ZnRhSi2 (#129), +1.5% strain applied along the [010] axis by PET-OMAD-S (machine-learned potential) → atomic volume 14.3 Å³ per atom
AlGaP2Te4Se4 (#1), +1% strain applied along the [100] axis by HISS → calculated band-gap energy 1.76 eV
SnPt3S4Se4 (#156), 2 GPa by SCAN+rVV10 → calculated band-gap energy 0.00 eV
Ti5In11 (#99) by PBEsol → calculated density 7.828 g/cm^3, mean nearest-neighbour distance 2.946 Å, length of lattice vector a 4.212 Å, lattice parameter c 17.96 Å, avg. NN distance at the In site (12 neighbors) 3.054 Å
ZrHf4Co (#123), +2.4% strain applied along the [001] axis by SevenNet-l3i5 (machine-learned potential) → strain energy 1.926 meV/atom, stress along the uniaxial loading direction (positive for tension) 1.217 GPa
CaPdGa4 (#63) by r2SCAN → DOS within ~0.4 eV of EF 0.309 states/eV per atom
W2Re2S7Se (#156), 2 GPa by LDA → DOS within ~0.4 eV of EF 0.479 states/eV per atom
ZrNi2As2 (#139), in the unit cell of ZrNi2P2 by LDA → calculated band-gap energy 0.00 eV
W2Co3Ni3 (#155), +2.25% biaxial strain parallel to (0001) by MACE-MPA-0 (machine-learned potential) → strain energy 14.12 meV/atom, mean biaxial stress (tension positive) 8.383 GPa
Ce2CN2O2 (P-3m1) by HSE06 (remark: doubtful) → calculated band-gap energy 2.84 eV
WCu2Zn (#123) by LDA → DOS within ~0.2 eV of EF 0.369 states/eV per atom
YZrFeGe2 (#12) by MACE-MPA-0 (machine-learned potential) → heat of formation -0.65 eV per atom
WRhCoCu (#216) by SCAN → DOS within ~0.2 eV of EF 0.560 states/eV per atom, average band velocity magnitude at EF 2.643 10⁵ m/s, spin polarization near EF 70.97 %, maximum spin magnetic moment on a single atom 1.413 μB
CdHg2Te3 (#36) by mBJ → calculated band-gap energy 0.55 eV
BeO (#136), +1% biaxial strain parallel to (001) by PET-OMAD-S+D3(BJ) (machine-learned potential) → strain energy 1.722 meV/atom, mean biaxial stress (tension positive) 3.931 GPa
NbMoSe4 (#164), -0.75% strain applied along the [11-20] axis by r²SCAN+D3(BJ) → length of lattice vector a 3.378 Å, lattice parameter c 25.83 Å, calculated density 6.598 g/cm^3, mean nearest-neighbour distance 2.557 Å, shortest center-to-vertex distance in the Mo coordination polyhedron 2.538 Å, maximum first-shell Mo–neighbour separation r_max 2.546 Å
RhC6N6H3 (#162), -2.4% biaxial strain parallel to (0001) by PBEsol (remark: doubtful) → reciprocal of the direction-averaged inverse hole effective mass 2.691 m0
Mn2Ir3Ge (#164), 6 GPa by HSE06 → calculated band-gap energy 0.00 eV
Sc4YN5 (#87) by MACE-MPA-0 (machine-learned potential) → bulk modulus 177 GPa
NpSn3 (#221), +1.5% biaxial strain parallel to (001) by HSE06 → calculated band-gap energy 0.00 eV [experiment: unstrained NpSn3 (Pm-3m): band gap 0 eV (a metal, no gap)]
InGeTe3 (#148) by PBEsol0 → calculated direct gap Eg,dir 1.928 eV
In3Te (Imm2) by LDA → atomic volume 27.5 Å³ per atom
C3BrN (#11) by r²SCAN+D3(BJ) → atomic volume 18.4 Å³ per atom
Sr2SiCN4 (#12) by HSE06@PBE → calculated band-gap energy 2.66 eV